DFT results

- missing O atom near the interface of noncrystalline SiO2 with the β-Ga2O3(-201) surface, 0.4 Å into the amorphous SiO2 from interface 2, at a site bonded to 2 Ga + 1 Si: r2SCAN meta-GGA (remark: one site in one model; shallow levels aren't counted) favoured charge state q at E_F = E_VBM of β-Ga2O3 2 e, stable charge with the Fermi level at the CBM of β-Ga2O3 0.00 e